Simulation summary

With RPBE//r2SCAN+rVV10, we obtain for the etch step (*O)SiF3 + HCl(g) + H2O(g) → *OH + H2O(g) + SiClF3(g) (HCl breaking the last Si-O back bond, with H2O as the proton's relay; once the site has reacted with 1 HF) on hydroxylated α-quartz SiO$_{2}$(0001) (9.7 geminal silanols/nm²) (1.44 nm² cell) (remark: r2SCAN+rVV10 missed its lab check on barriers; a proton is already shared or passed in the adsorbed state) an activation barrier (from the adsorbed state) of 1.94 eV.

Calculations on the etch step (*Si)SiH2(OH) + HF(g) + H2O(g) → *SiH + H2O(g) + SiH2F(OH)(g) (HF breaking the last Si-Si back bond, with H2O as the proton's relay) on Si(111), with one H on each top Si atom (1.15 nm² cell) with ωB97M-V//r2SCAN+rVV10 with a CCSD(T) cluster correction (remark: r2SCAN+rVV10 missed its lab check on barriers) yield an activation barrier (from the adsorbed state) of 1.52 eV, a transition-state energy (relative to the separated reactants) of 0.68 eV and a reverse barrier (from the adsorbed products) of 2.38 eV.